Computed values

1. (101)-oriented α-cristobalite SiO₂ with a single-silanol surface concentration of 4.9 × 10¹⁴ cm⁻², C atom (in C2H8NOSi; bonded to 3 H and N; one of 2 alike) of the adsorbed product of the step O-SiH(NMe2)2* + H2O → O-SiH(NMe2)(OH)* + HNMe2 (earlier: SiH(NMe2)3 binds at O-H and loses NMe2 as HNMe2), coverage 0.61 per nm²: r2SCAN ΔSCF on r2SCAN+rVV10 geometries (remark: not checked against measurements; the product may have lower forms) C 1s core-level shift (CLS) referenced to C with 3 H and one N as bonded neighbors in the free tris(dimethylamino)silane (3DMAS) molecule 0.18 eV, initial-state C 1s CLS (ref.: C bonded to 3 H and N in gas-phase TDMAS, SiH(NMe2)3) 0.65 eV, final-state (screening) part of the C 1s shift (relative to C bonded to 3 H and N in gaseous SiH(NMe2)3) -0.47 eV
2. pristine Ru(0001), C atom (bonded to 2 H, C and Ru; one of 2 alike) of intact adsorbed tricarbonyl(2,3-dimethylbutadiene)ruthenium, coverage 0.99 per nm²: PBEsol ΔSCF on r2SCAN+rVV10 geometries (remark: not checked against measurements; at best metastable, as a reacted form is lower; a charge-transfer final state, so the main line may lie higher) core-level C 1s binding-energy shift (relative to C bonded to 2 H, C and Ru in gaseous Ru(dmbd)(CO)3, after adding the adsorbate-free surface's work function) -0.97 eV
3. bare Si(100), with buckled dimers (p(2×2)), C atom (bonded to H and 2 C; one of 3 alike) of intact adsorbed aniline, coverage 0.85 per nm²: HSE06 ΔSCF on r2SCAN+rVV10 geometries (remark: not checked against measurements; less sure, as electrons probably drifted into a level that the hole pulls down) core-level C 1s binding-energy shift (relative to C bonded to H and 2 C in gaseous aniline, 1.39 and 1.39 Å from its heavy neighbours) -0.53 eV
4. hydroxylated monoclinic HfO₂ (1̄11) facet with 2.3 terminal OH and 2.3 μ-OH groups per nm², C atom (bonded to O and Ru; one of 3 alike) of intact adsorbed tricarbonyl(1,3-cyclohexadiene)ruthenium, coverage 0.76 per nm²: r2SCAN ΔSCF on r2SCAN+rVV10 geometries (remark: not checked against measurements; less sure, as electrons probably drifted into a level that the hole pulls down) core-level C 1s binding-energy shift (relative to C bonded to O and Ru in gaseous Ru(chd)(CO)3) -0.20 eV, final-state (screening) part of the C 1s shift (relative to C bonded to O and Ru in gaseous Ru(chd)(CO)3) -1.20 eV
5. Mo(110)-(2×1)-O (θ = 1/2, 3-fold hollow sites), C atom (bonded to H, N and 2 C; one of 2 alike) of intact adsorbed SiH3(NiPr2), coverage 0.89 per nm²: r2SCAN ΔSCF on r2SCAN+rVV10 geometries (remark: not checked against measurements; at best metastable, as a reacted form is lower; the hole is probably overscreened in this small cell) core-level C 1s binding-energy shift (relative to C bonded to H, N and 2 C in gaseous SiH3(NiPr2), after adding the adsorbate-free surface's work function) -0.20 eV, final-state (screening) part of the C 1s shift (relative to C bonded to H, N and 2 C in gaseous SiH3(NiPr2), after adding the adsorbate-free surface's work function) -1.23 eV
6. amorphous Al2O3 with 7.2 OH per nm², C atom (bonded to 3 H and N; one of 2 alike) of intact adsorbed HNMe2, coverage 0.90 per nm²: PBEsol ΔSCF on r2SCAN+rVV10 geometries (remark: not checked against measurements; one small patch, and a learned potential made the glass; the surface is metastable, as it has a lower form) core-level C 1s binding-energy shift (relative to C bonded to 3 H and N in gaseous HNMe2) -0.06 eV
7. Ir(111) with one fcc-bound O atom per four top-layer Ir atoms (2×2 periodicity), C atom (in C14H17Ru; bonded to 3 C and Ru; one of 2 alike) of the adsorbed product of the step Ru(EtCp)2 → C14H17Ru* + H* (Ru(EtCp)2 dissociates at a C-H bond of an ethyl's CH3), coverage 0.98 per nm²: r2SCAN ΔSCF on r2SCAN+rVV10 geometries (remark: not checked against measurements; the product may have lower forms) core-level C 1s binding-energy shift (relative to C bonded to 3 C and Ru in gaseous Ru(EtCp)2, after adding the adsorbate-free surface's work function) -0.26 eV, initial-state part of the C 1s shift (relative to C bonded to 3 C and Ru in gaseous Ru(EtCp)2, after adding the adsorbate-free surface's work function) 1.26 eV, final-state (screening) part of the C 1s shift (relative to C bonded to 3 C and Ru in gaseous Ru(EtCp)2, after adding the adsorbate-free surface's work function) -1.52 eV
8. clean rutile TiO₂(110), C atom (in C2H6N; bonded to 3 H and N; one of 2 alike) of the adsorbed product of the step SiMe3(NMe2) → SiMe3* + NMe2*, coverage 0.87 per nm²: r2SCAN ΔSCF on r2SCAN+rVV10 geometries (remark: not checked against measurements; the product may have lower forms) EB(C 1s) − EB(C 1s of C bonded to 3 H and one N in SiMe3(NMe2) gas) -0.09 eV, ΔBE_initial(C 1s) vs. C bonded to 3 H and N in SiMe3(NMe2)(g) 1.44 eV, final-state component of the C 1s CLS vs C bonded to 3 H and N in Me3SiNMe2(g) -1.53 eV